Crystal	Space group	System	Method	Result
CoS	P4₂/mmc	-	MS0	DOS near EF (about ±0.2 eV) 0.803 states/eV per atom; mean magnitude of the group velocity on the Fermi surface 2.930 10⁵ m/s
InCr₂VB₄	Pmmm	-	GGA-PBEsol	enthalpy of formation -0.5 eV atom⁻¹
Hf₃SrBa₂O₉	P4/mmm	pressure: 4.5 GPa	rev-vdW-DF2	theoretical electronic band gap 3.8 eV
InScZnO4	R3m	-	AM05	mean atomic volume 13 Å³/atom